At the r2SCAN meta-GGA level, Ag2HgGeS4 (I-42m, #121) shows a volume of 23.2 Å³/atom.
According to r2SCAN meta-GGA, ZrRuTe (Pnma) has a volume of 18.9 Å³/atom.